First-principles data

According to r2SCAN, an O atom (bonded to 2 Ga and 2 Zn at 1.88 to 2.11 Å) in amorphous Ga-Zn-O with Ga:Zn = 1:2 (quenched sample no. 4, free of defects) (remark: such values missed their lab check; a learned potential made the glass) has a ¹⁷O quadrupole coupling C_Q (eQV_zz/h) of -3.27 MHz and a ηQ of 0.54.

At the r2SCAN level, an O atom (bonded to 3 Ga; 2.92 Å from the defect) (the higher in coupling of 2 such) at an O vacancy holding two H (charge +2; as one H on metal and a hydroxyl; the missing O was bonded to 3 Ga; nearest metals Ga at 1.8 Å, Ga at 1.9 Å, Ga at 2.3 Å, Ga at 3.0 Å and Ga at 3.7 Å) in amorphous Ga2O3 (a-Ga2O3) (remark: such values missed their lab check; a learned potential made the glass) shows a ¹⁷O quadrupole coupling C_Q (eQV_zz/h) of 5.95 MHz and a ηQ of 0.19.

At the r2SCAN level, an O atom (bonded to 4 Zn; 3.83 Å from the defect) at interstitial H (charge -1; as a hydroxyl; nearest metals Zn at 2.4 Å, Zn at 2.4 Å, Zn at 2.5 Å, Zn at 2.6 Å and Zn at 2.6 Å) in amorphous In-Zn-O with In:Zn = 1:5 (remark: such values missed their lab check; a learned potential made the glass; it may ionize in a larger cell; metals trap two of the electrons, and in HSE06 such forms are almost never as stable as charge +1; includes a lasting rearrangement of the glass) shows a ¹⁷O quadrupole coupling C_Q (eQV_zz/h) of 1.95 MHz and a ηQ of 0.38.

At the LAK on r2SCAN geometries level, an O atom (bonded to 1 In, 1 Ga and 1 Zn; 3.50 Å from the defect) at an O vacancy with one H 3.5 Å away (charge -1; as H on metal; the missing O was bonded to 1 In and 2 Ga; the metals nearest to the vacant site are In at 1.5 Å, Ga at 1.7 Å, In at 2.6 Å, Ga at 2.9 Å and Ga at 3.2 Å) in amorphous In-Ga-Zn-O (In:Ga:Zn = 1:2:1) (remark: such values missed their lab check; a learned potential made the glass; metals trap two of the electrons, and in HSE06 such forms are almost never as stable as charge +1) shows a ¹⁷O quadrupole coupling C_Q (eQV_zz/h) of 2.61 MHz.

At the r2SCAN level, an O atom (neighbours In at 2.01 Å (which has 5 O), In at 2.08 Å (5 O), In at 2.09 Å (5 O); 2.44 Å from the defect) at an O vacancy (charge +2; the missing O was bonded to 3 In; nearest metals In at 2.1 Å, In at 2.2 Å, In at 2.4 Å, In at 2.8 Å and In at 3.3 Å) in amorphous In2O3 (a-In2O3) (remark: such values missed their lab check; a learned potential made the glass) shows a ¹⁷O quadrupole coupling C_Q (eQV_zz/h) of 6.53 MHz and a ηQ of 0.34.

At the HSE06 on r2SCAN geometries level, an O atom (bonded to 3 In and 1 Ga; 3.25 Å from the defect) at an O vacancy holding one H (charge +1; as H on metal; the missing O was bonded to 2 In and 2 Ga; nearest metals Ga at 2.1 Å, In at 2.2 Å, Ga at 2.4 Å, In at 2.9 Å and In at 3.4 Å) in amorphous In-Ga oxide (In:Ga = 1:1) (remark: such values missed their lab check; a learned potential made the glass; the structure isn't a minimum in HSE06) shows a ¹⁷O quadrupole coupling C_Q (eQV_zz/h) of 2.83 MHz.

At the r2SCAN level, an O atom (bonded to 2 In and 1 Ga; 2.74 Å from the defect) at interstitial H (charge -1; as a hydroxyl; nearest metals In at 2.5 Å, In at 2.5 Å, Ga at 2.5 Å, Ga at 2.6 Å and In at 2.6 Å) in amorphous In-Ga-O with In:Ga = 1:2 (remark: such values missed their lab check; a learned potential made the glass; metals trap two of the electrons, and in HSE06 such forms are almost never as stable as charge +1) shows a ¹⁷O quadrupole coupling C_Q (eQV_zz/h) of 5.71 MHz and a ηQ of 0.31.

At the LAK on r2SCAN geometries level, an O atom (bonded to 2 In and 2 Zn; 3.72 Å from the defect) at interstitial H (charge +1; as a hydroxyl; nearest metals Zn at 2.3 Å, Zn at 2.3 Å, In at 2.5 Å, In at 2.6 Å and In at 2.7 Å) in amorphous In-Zn-O with In:Zn = 5:1 (remark: such values missed their lab check; a learned potential made the glass) shows a ¹⁷O quadrupole coupling C_Q (eQV_zz/h) of 1.48 MHz.

According to LAK on r2SCAN geometries, an O atom (bonded to 2 In and 2 Zn; 2.99 Å from the defect) at interstitial H (charge +1; as a hydroxyl; nearest metals Zn at 2.4 Å, Zn at 2.4 Å, Zn at 2.6 Å, Zn at 2.6 Å and In at 2.6 Å) in amorphous In-Zn-O with In:Zn = 1:3 (remark: such values missed their lab check; a learned potential made the glass) has a ¹⁷O quadrupole coupling C_Q (eQV_zz/h) of 2.55 MHz.

According to HSE06 on r2SCAN geometries, an O atom (bonded to 1 Ga and 2 Zn at 1.80 to 1.94 Å) in amorphous Ga-Zn oxide (Ga:Zn = 1:1) (defect-free, quenched sample 8) (remark: such values missed their lab check; a learned potential made the glass) has a ¹⁷O quadrupole coupling C_Q (eQV_zz/h) of 4.28 MHz.

According to r2SCAN, an O atom (bonded to 1 In and 2 Ga at 1.84 to 2.13 Å) in amorphous In-Ga-O with In:Ga = 1:5 (quenched sample no. 6, free of defects) (remark: such values missed their lab check; a learned potential made the glass) has a ¹⁷O quadrupole coupling C_Q (eQV_zz/h) of 5.45 MHz and a ηQ of 0.29.

According to r2SCAN, an O atom (bonded to 4 In; 3.42 Å from the defect) at an O vacancy with one H 3.5 Å away (charge -1; as H on metal; the missing O was bonded to 2 In and 1 Ga; the metals nearest to the vacant site are In at 1.7 Å, In at 1.8 Å, In at 2.1 Å, In at 3.0 Å and In at 3.6 Å) in amorphous In-Ga-Zn-O (In:Ga:Zn = 4:1:1) (remark: such values missed their lab check; a learned potential made the glass; it may ionize in a larger cell; metals trap two of the electrons, and in HSE06 such forms are almost never as stable as charge +1; the sign means little, as η is near 1) has a ¹⁷O quadrupole coupling C_Q (eQV_zz/h) of 2.93 MHz and a ηQ of 0.92.

According to r2SCAN, an O atom (bonded to 2 Ga and 1 Zn; 3.50 Å from the defect) at interstitial H (charge -1; as a hydroxyl; nearest metals Zn at 2.3 Å, Ga at 2.4 Å, Ga at 2.5 Å, Zn at 2.6 Å and Ga at 3.3 Å) in amorphous Ga-Zn oxide (Ga:Zn = 2:1) (remark: such values missed their lab check; a learned potential made the glass; it may ionize in a larger cell; metals trap two of the electrons; the sign means little, as η is near 1) has a ¹⁷O quadrupole coupling C_Q (eQV_zz/h) of 5.90 MHz and a ηQ of 0.91.

At the HSE06 on r2SCAN geometries level, an O atom (bonded to 2 In and 1 Ga at 1.82 to 2.16 Å) in amorphous In-Ga-Zn oxide (In:Ga:Zn = 3:2:1) (defect-free, quenched sample 6) (remark: such values missed their lab check; a learned potential made the glass) shows a ¹⁷O quadrupole coupling C_Q (eQV_zz/h) of 4.96 MHz.

According to LAK on r2SCAN geometries, an O atom (bonded to 2 Ga and 1 Zn; 2.84 Å from the defect) at interstitial H (charge -1; as a hydroxyl; nearest metals Ga at 2.5 Å, Ga at 2.7 Å, In at 2.7 Å, In at 2.7 Å and Zn at 2.8 Å) in amorphous In-Ga-Zn-O (In:Ga:Zn = 1:4:1) (remark: such values missed their lab check; a learned potential made the glass; metals trap two of the electrons, and in HSE06 such forms are almost never as stable as charge +1; includes a lasting rearrangement of the glass) has a ¹⁷O quadrupole coupling C_Q (eQV_zz/h) of 5.69 MHz.

At the r2SCAN level, an O atom (bonded to 4 In at 2.15 to 2.36 Å) in amorphous In-Ga oxide (In:Ga = 2:1) (defect-free, quenched sample 4) (remark: such values missed their lab check; a learned potential made the glass) shows a ¹⁷O quadrupole coupling C_Q (eQV_zz/h) of 2.65 MHz and a ηQ of 0.48.

According to r2SCAN, an O atom (bonded to 2 In and 1 Zn; 2.77 Å from the defect) at an O vacancy with one H 2.4 Å away (charge -1; as H on metal; the missing O was bonded to 1 Ga and 2 Zn; the metals nearest to the vacant site are Zn at 1.5 Å, Ga at 1.6 Å, Zn at 1.6 Å, Zn at 3.5 Å and Ga at 3.6 Å) in reduced-density amorphous InGaZnO4 (ρ = 5.24 g cm⁻³) (remark: such values missed their lab check; a learned potential made the glass; metals trap two of the electrons, and in HSE06 such forms are almost never as stable as charge +1) has a ¹⁷O quadrupole coupling C_Q (eQV_zz/h) of 4.47 MHz and a ηQ of 0.58.

According to r2SCAN, an O atom (bonded to 1 In, 1 Ga and 1 Zn at 1.87 to 2.14 Å) in amorphous In-Ga-Zn-O (In:Ga:Zn = 2:3:1) (quenched sample no. 8, free of defects) (remark: such values missed their lab check; a learned potential made the glass) has a ¹⁷O quadrupole coupling C_Q (eQV_zz/h) of 3.23 MHz and a ηQ of 0.87.

According to LAK on r2SCAN geometries, an O atom (bonded to 1 In and 2 Zn; 3.04 Å from the defect) at interstitial H (charge +1; as a hydroxyl; nearest metals Ga at 2.5 Å, In at 2.6 Å, In at 2.7 Å, Ga at 2.9 Å and Zn at 3.0 Å) in amorphous In-Ga-Zn oxide (In:Ga:Zn = 1:1:2) (remark: such values missed their lab check; a learned potential made the glass) has a ¹⁷O quadrupole coupling C_Q (eQV_zz/h) of 4.71 MHz.

According to r2SCAN, an O atom (bonded to 2 In, 1 Ga and 1 Zn; to 1 In, 1 Ga and 1 Zn without the defect; 2.88 Å from the defect) at interstitial H (charge -1; as a hydroxyl; nearest metals Zn at 2.5 Å, Zn at 2.6 Å, Zn at 2.6 Å, Ga at 2.7 Å and In at 2.7 Å) in amorphous In-Ga-Zn-O (In:Ga:Zn = 2:1:3) (remark: such values missed their lab check; a learned potential made the glass; it may ionize in a larger cell; metals trap two of the electrons, and in HSE06 such forms are almost never as stable as charge +1) has a ¹⁷O quadrupole coupling C_Q (eQV_zz/h) of -4.03 MHz and a ηQ of 0.57.

At the r2SCAN level, an O atom (bonded to 3 Ga; 3.66 Å from the defect) at an O vacancy holding one H (charge +1; as H on metal; the missing O was bonded to 3 Ga; nearest metals Ga at 1.7 Å, Ga at 2.7 Å, Ga at 2.8 Å, Ga at 3.1 Å and Ga at 3.4 Å) in amorphous Ga-Zn oxide (Ga:Zn = 5:1) (remark: such values missed their lab check; a learned potential made the glass) shows a ¹⁷O quadrupole coupling C_Q (eQV_zz/h) of 4.91 MHz and a ηQ of 0.82.

According to LAK on r2SCAN geometries, an O atom (bonded to 2 In, 1 Ga and 1 Zn; 3.01 Å from the defect) at an O vacancy with one H 3.1 Å away (charge -1; as H on metal; the missing O was bonded to 1 Ga and 2 Zn; the metals nearest to the vacant site are Zn at 1.6 Å, Ga at 1.6 Å, Zn at 2.2 Å, Zn at 2.6 Å and In at 3.3 Å) in amorphous In-Ga-Zn-O (In:Ga:Zn = 2:1:1) (remark: such values missed their lab check; a learned potential made the glass; the structure isn't a minimum in HSE06; it may ionize in a larger cell; metals trap two of the electrons, and in HSE06 such forms are almost never as stable as charge +1) has a ¹⁷O quadrupole coupling C_Q (eQV_zz/h) of 2.61 MHz.

According to HSE06 on r2SCAN geometries, an O atom (of a hydroxyl; neighbours Ga at 2.10 Å (which has 5 O), Zn at 2.14 Å (5 O), In at 2.19 Å (6 O); H at 0.971 Å; 0.97 Å from the defect) at interstitial H (charge -1; as a hydroxyl; nearest metals Ga at 2.3 Å, Ga at 2.5 Å, Ga at 2.6 Å, Zn at 2.6 Å and In at 2.6 Å) in amorphous In-Ga-Zn-O (In:Ga:Zn = 2:1:2) (remark: such values missed their lab check; a learned potential made the glass; metals trap two of the electrons, and in HSE06 such forms are almost never as stable as charge +1; includes a lasting rearrangement of the glass) has a ¹⁷O quadrupole coupling C_Q (eQV_zz/h) of -5.94 MHz and a ηQ of 0.53.

At the HSE06 on r2SCAN geometries level, an O atom (bonded to 3 In at 2.03 to 2.20 Å) in amorphous In-Zn-O with In:Zn = 2:1 (quenched sample no. 5, free of defects) (remark: such values missed their lab check; a learned potential made the glass) shows a ¹⁷O quadrupole coupling C_Q (eQV_zz/h) of 3.89 MHz.

At the HSE06 on r2SCAN geometries level, an O atom (bonded to 3 In; to 4 In without the defect; 1.80 Å from the defect) at interstitial H (charge -1; as a hydroxyl; nearest metals In at 2.6 Å, In at 2.6 Å, In at 2.8 Å, In at 2.9 Å and Zn at 2.9 Å) in amorphous In-Ga-Zn-O (In:Ga:Zn = 10:1:1) (remark: such values missed their lab check; a learned potential made the glass; metals trap two of the electrons, and in HSE06 such forms are almost never as stable as charge +1; includes a lasting rearrangement of the glass) shows a ¹⁷O quadrupole coupling C_Q (eQV_zz/h) of 3.33 MHz.

At the LAK on r2SCAN geometries level, an O atom (bonded to 2 In and 2 Zn; 3.47 Å from the defect) at an O vacancy (charge +2; the missing O was bonded to 2 In and 2 Zn; nearest metals Zn at 2.2 Å, In at 2.5 Å, Zn at 2.6 Å, In at 2.6 Å and Zn at 3.3 Å) in amorphous In-Zn oxide (In:Zn = 1:2) (remark: such values missed their lab check; a learned potential made the glass) shows a ¹⁷O quadrupole coupling C_Q (eQV_zz/h) of 1.99 MHz.

At the HSE06 on r2SCAN geometries level, an O atom (bonded to 2 In and 1 Ga; 3.46 Å from the defect) at an O vacancy holding two H (charge 0; as one H on metal and a hydroxyl; the missing O was bonded to 2 In and 1 Ga; nearest metals Ga at 1.9 Å, In at 2.3 Å, In at 2.5 Å, Zn at 3.2 Å and Zn at 3.8 Å) in amorphous In-Ga-Zn-O (In:Ga:Zn = 5:1:6) (remark: such values missed their lab check; a learned potential made the glass; it may ionize in a larger cell) shows a ¹⁷O quadrupole coupling C_Q (eQV_zz/h) of 6.07 MHz.

At the LAK on r2SCAN geometries level, an O atom (bonded to 4 In and 1 Zn; 2.60 Å from the defect) at an O vacancy holding one H (charge -1; as H on metal; the missing O was bonded to 2 In and 2 Zn; nearest metals Zn at 1.7 Å, Zn at 1.9 Å, In at 2.4 Å, Zn at 2.5 Å and Ga at 3.2 Å) in amorphous In-Ga-Zn-O (In:Ga:Zn = 3:1:1) (remark: such values missed their lab check; a learned potential made the glass; it may ionize in a larger cell; metals trap two of the electrons, and in HSE06 such forms are almost never as stable as charge +1; includes a lasting rearrangement of the glass) shows a ¹⁷O quadrupole coupling C_Q (eQV_zz/h) of -3.11 MHz.

At the HSE06 on r2SCAN geometries level, an O atom (bonded to 2 In and 1 Zn; 3.96 Å from the defect) at an O vacancy holding two H (charge 0; as two H on metals; the missing O was bonded to 2 In and 2 Zn; nearest metals In at 2.1 Å, Zn at 2.3 Å, In at 2.4 Å, Zn at 2.6 Å and Zn at 3.7 Å) in amorphous In-Ga-Zn-O (In:Ga:Zn = 5:1:3) (remark: such values missed their lab check; a learned potential made the glass) shows a ¹⁷O quadrupole coupling C_Q (eQV_zz/h) of 5.42 MHz.